Computed values

According to RPBE, a gallium dangling bond back-bonded to three nitrogen atoms near the interface of SiO2 on polar Al0.25Ga0.75N faces (0.6 Å into the Al0.25Ga0.75N from interface 1, the metal face, (0001), of Al0.25Ga0.75N against SiO2, total charge 0, reaction: among the atoms of Ga• + NH3, a step that breaks Ga-N and N-H and forms Al-N and Ga-H) (remark: one path at one site in one model; an end point may not be fully relaxed; the path dips below its end; not checked against measurements) has a reaction energy (final less initial state) of 0.85 eV.